Simulation summary

1. C<sub>4</sub>H<sub>8</sub>Cl<sub>3</sub>GaO (space group P2<sub>1</sub>/m): r²SCAN+rVV10 mass density 1.96 g cm⁻³
2. CePd2As2 (space group I4/mmm): DFT (r2SCAN) mass density 8.69 g cm⁻³
3. NiPt<sub>6</sub>Ag intermetallic (space group P4/mmm): DFT (r2SCAN) mass density 18.5 g cm⁻³
4. CaMnBi2 (space group P4/nmm): r²SCAN+rVV10 mass density 7.71 g cm⁻³
5. C<sub>20</sub>H<sub>14</sub>F<sub>4</sub>O<sub>4</sub> (space group P-1): r²SCAN+rVV10 mass density 1.61 g cm⁻³
6. (NH4)2SnF6 (space group P-3m1): r²SCAN+rVV10 (remark: elastically unstable) mass density 3.09 g cm⁻³
7. Zr<sub>6</sub>RhSn intermetallic (space group Pm-3): DFT (r2SCAN) mass density 7.58 g cm⁻³
8. AgCuTiS3 (space group P21/m): DFT (r2SCAN) mass density 4.78 g cm⁻³
9. BaYAuSe<sub>2</sub>S (space group Cmcm): r²SCAN+rVV10 mass density 6.71 g cm⁻³
10. silver hafnium sulfide Ag<sub>2</sub>HfS<sub>3</sub> (space group C2/m): DFT (r2SCAN) mass density 6.81 g cm⁻³
11. La2Sc2O5 (space group Imma): DFT (r2SCAN) mass density 5.68 g cm⁻³
12. SrCa<sub>2</sub>Au<sub>6</sub> intermetallic (space group Immm): DFT (r2SCAN) (remark: elastically unstable) mass density 10.5 g cm⁻³
13. Sr<sub>2</sub>BiSbO<sub>6</sub> (space group Pn-3): DFT (r2SCAN) mass density 6.71 g cm⁻³
14. CaC<sub>2</sub>O<sub>2</sub>N<sub>2</sub> (space group R3c): DFT (r2SCAN) mass density 2.68 g cm⁻³
15. strontium gold germanide SrAu<sub>6</sub>Ge<sub>3</sub> (space group R3): DFT (r2SCAN) mass density 11.5 g cm⁻³
16. NiInO3 (space group Pnma): r²SCAN+U mass density 7.24 g cm⁻³
17. Sr<sub>2</sub>Pd<sub>3</sub>Ag<sub>4</sub> intermetallic (space group Fmmm): DFT (r2SCAN) mass density 8.38 g cm⁻³
18. calcium copper rhodium oxide CaCu<sub>3</sub>Rh<sub>4</sub>O<sub>12</sub> (space group Im-3): DFT (r2SCAN) mass density 6.87 g cm⁻³
19. tin sulfide Sn<sub>3</sub>S (space group Pmm2): r²SCAN+rVV10 mass density 6.08 g cm⁻³
20. strontium cobalt iron oxide Sr<sub>6</sub>Co<sub>3</sub>FeO<sub>12</sub> (space group C2): r²SCAN+U (remark: elastically unstable) mass density 5.50 g cm⁻³
21. europium magnesium germanide EuMg<sub>3</sub>Ge<sub>3</sub> (space group Cmcm): DFT (r2SCAN) mass density 4.70 g cm⁻³
22. strontium iridium palladium antimonide Sr<sub>2</sub>Ir<sub>3</sub>PdSb<sub>4</sub> (space group P-4m2): DFT (r2SCAN) mass density 9.94 g cm⁻³
23. U<sub>2</sub>Pt<sub>2</sub>Sn intermetallic (space group P4<sub>2</sub>/mnm): DFT (r2SCAN) mass density 14.5 g cm⁻³
24. Ag<sub>4</sub>Te<sub>3</sub>Se<sub>2</sub> (space group C2/m): r²SCAN+rVV10 mass density 6.75 g cm⁻³
25. CuGaOS (space group P21/c): DFT (r2SCAN) mass density 4.49 g cm⁻³
26. Er<sub>5</sub>Pt<sub>3</sub> intermetallic (space group P6<sub>3</sub>/mcm): DFT (r2SCAN) mass density 13 g cm⁻³
27. strontium titanium oxide SrTiO<sub>3</sub> (space group P6<sub>3</sub>/mmc): DFT (r2SCAN) mass density 4.94 g cm⁻³; vs lab value: SrTiO3 (cubic, Pm-3m): density 5.11 g/cm³
28. Y3Mo2N6 (space group I4/mmm): DFT (r2SCAN) mass density 6.26 g cm⁻³
29. C<sub>14</sub>H<sub>10</sub>Br<sub>2</sub>HgN<sub>4</sub>S<sub>2</sub> (space group C2/c): r²SCAN+rVV10 mass density 2.53 g cm⁻³
30. strontium lanthanum chromium oxide SrLa<sub>3</sub>Cr<sub>4</sub>O<sub>12</sub> (space group Cm): r²SCAN+U mass density 6.48 g cm⁻³
31. MnCo3 (space group Pmmn): DFT (r2SCAN) mass density 8.27 g cm⁻³
32. Ti<sub>3</sub>Sb<sub>2</sub>(PO<sub>4</sub>)<sub>6</sub> (space group R3): DFT (r2SCAN) mass density 3.41 g cm⁻³